At the CCSD(T)//ωB97X-D3(BJ) level, the gas-phase dissociative electron attachment e⁻ + CuCl(py) → Cu(py) + Cl⁻ (py: pyridine) (remark: not checked against measurements) shows a thermochemical threshold energy at 0 K of 1.61 eV. According to HSE06 ΔSCF on r²SCAN+rVV10 geometries, a C atom (bonded to 3 H and N; one of 6 alike) of intact adsorbed HfCp(NMe2)3 on fluorinated monoclinic HfO2(001), with 7.6 bridging F per nm² (coverage 0.95 per nm²) (remark: its lab check passed, but had no case like this; one of several forms of this termination; the surface is metastable, as it has a lower form) has a core-level C 1s binding energy (from the vacuum level of the adsorbate-free surface, calibrated to one measured line) of 290.73 eV.